DFT results

We ran r2SCAN meta-GGA on Se_Te in hexagonal Nb3AsTe3 (space group P63/m) (1 in 18) and found that its lattice constant a is 10.45 Å, its lattice constant c is 3.580 Å, its mean distance from the doped site to its 4 nearest neighbours is 2.676 Å and its change in volume per atom is -0.626 %.
We ran r2SCAN meta-GGA on Bi_Si (next to 4 Mo, 1 Si and 4 Ti) in monoclinic Ti2Mo3Si4 (space group P21/c) (1 in 16) and found that its lattice constant a is 6.653 Å, its lattice constant b is 6.682 Å, its lattice constant c is 6.479 Å, its mean distance from the doped site to its 9 nearest neighbours is 2.819 Å and its change in volume per atom is 2.747 %.
When hexagonal NbB2 (space group P63/mmc) is calculated with r2SCAN meta-GGA, the lattice constant a is 3.053 Å, the lattice constant c is 14.67 Å, the density is 6.422 g/cm³, the mean distance to the nearest neighbour is 1.960 Å and the mean distance from B to its 3 nearest neighbours is 1.807 Å. When NbB2 (hexagonal, P6/mmm) is measured, the density is 6.97 g/cm³.
When Zn_Cu in cubic Fr2CuF6 (space group Fm-3m) (1 in 4) is calculated with r2SCAN meta-GGA, the lattice constant a is 9.139 Å, the mean distance from the doped site to its 6 nearest neighbours is 1.883 Å and the change in volume per atom is 0.505 %.